According to r²SCAN, Sc₂GeN [R3̄m] has a lightness in the CIE L*a*b* color space of 78, a CIELAB a* (+ red, − green) of -1, a b* of 1 and a C* (CIELAB color) of 1.
At the r²SCAN level, Ni6RhZn [P4/mmm] shows a lightness in the CIE L*a*b* color space of 86, a CIELAB a* (+ red, − green) of 0.00, a b* of 3 and a C* (CIELAB color) of 3.
At the r²SCAN level, NpPtMg₂O₈ [Cmmm] shows a resistivity × MFP, worst axis of 909 ×10⁻¹⁶ Ω m².
According to r²SCAN, KScS₂O₈ [P3̄m1] has an average volume of potassium atoms by Bader partitioning of 20.2 Å3, an average volume of scandium atoms by Bader partitioning of 8.3 Å3, an average volume of sulfur atoms by Bader partitioning of 3.5 Å3 and an average volume of oxygen atoms by Bader partitioning of 16.9 Å3.
At the r²SCAN level, cubic perovskite MgNaF₃ shows a conduction-band density-of-states effective mass of 0.56 mₑ, a CB effective density of states at 300 K of 1.1e+19 cm⁻³, a m_h of 3.5 mₑ, a hole DOS effective mass of 15 mₑ, a VB effective density of states at 300 K of 1.4e+21 cm⁻³ and an energy separation ΔE to the next valence band of 0.00 eV.
According to r²SCAN+rVV10, CH₄BaN₆O₄ [P1̄] has an a-axis hole mass m_h,a of 5.4 mₑ.
According to r²SCAN, TaLi₃O₄ [I4/mmm] has a B/G ratio of 1.12, a speed of sound (longitudinal) of 6.50 km s⁻¹, a transverse sound velocity of 4.15 km s⁻¹, an average elastic wave velocity v_m of 4.56 km s⁻¹, a Debye temperature θ_D of 655 K and a minimum phonon thermal conductivity of 1.9 W/(m K).
At the HSE level, PuU₂K₂Se₆ [C2/m] shows a computed band-gap energy of 0.53 eV.
At the r²SCAN level, Hf3AuN [Cmcm] shows a real part of the dielectric function at 633 nm of 5.9 and an ε″(633 nm) of 19.
According to r²SCAN+rVV10, Na2In2SnSe6 [C2/m] has an In 5s orbital occupancy per atom of 1.0, a centroid of the occupied In 5s PDOS (E_VBM = 0) of -5.48 eV, an In 5p orbital occupancy per atom of 1.6, a Sn 5s orbital occupancy per atom of 1.2, a centroid of the occupied Sn 5s PDOS (E_VBM = 0) of -7.31 eV and a Sn 5p orbital occupancy per atom of 2.0.
At the r²SCAN+rVV10 level, CsK2CeI8 [P2/m] shows a magnetization of 0.006 T and a spin polarization at the Fermi level of 88 %.
According to r²SCAN, Y₃LiS₄ [Pm3̄m] has an Y 4d orbital occupancy per atom of 2.1, a S 3p orbital occupancy per atom of 4.8 and a barycentre of the filled part of the S 3p band referenced to the Fermi energy of -4.99 eV.
At the r²SCAN level, Sr4Pd2Au [Cm] shows a Pd 4d orbital occupancy per atom of 9.7, a barycentre of the filled part of the Pd 4d band referenced to the Fermi energy of -2.65 eV, an Au 5d orbital occupancy per atom of 9.9 and a barycentre of the filled part of the Au 5d band referenced to the Fermi energy of -4.73 eV.
At the r²SCAN level, CuFeY₂ [Amm2] shows a maximum spin moment within an atomic sphere of 2.61 μB.
At the r²SCAN level, FeNb₂Si₂ [Immm] shows an E_f of -0.59 eV per atom.
According to r²SCAN+rVV10, AsTeSe2 [P1] has a C11 of 10.3 GPa, a C12 of 7.5 GPa, a C13 of 3.4 GPa, a C22 of 30.1 GPa, a C23 of 10.1 GPa and a C33 of 14.2 GPa.